DFT results

With r2SCAN+rVV10, we obtain for GeH4 adsorbed on (110)-oriented silicon terminated with one hydrogen per topmost surface atom (supercell area of 1.25 nm²) a nearest-neighbor distance from the molecule's Ge to surface H of 3.09 Å.
Calculations on Ge2H6 adsorbed on dimerized (100) face of Si₀.₅Ge₀.₅ (2×1 reconstruction, every dimer atom singly H-terminated) (supercell area of 1.22 nm²) with r2SCAN+rVV10 (remark: one random arrangement of the alloy) yield a nearest-neighbor distance from the molecule's Ge to surface H of 2.86 Å.